Computed values

amorphous InGaZnO4 (cooled at 3 K/ps), O atom (bonded to 1 In, 1 Ga and 1 Zn; 3.07 Å from the defect) at an O vacancy holding one H (charge +1; as H on metal; the missing O was bonded to 3 In; nearest metals In at 2.1 Å, In at 2.1 Å, In at 2.2 Å, Zn at 2.9 Å and Ga at 3.4 Å) by r2SCAN (remark: not checked against measurements; a learned potential made the glass; without the cell's charged background, about 0.2 eV higher per unit of positive charge; with the core hole its sign may differ) → initial-state O 1s core-level shift (CLS) from the mean O binding energy in the defect-free film -0.06 eV, initial-state ΔBE(O 1s) vs. the same atom without the defect 0.30 eV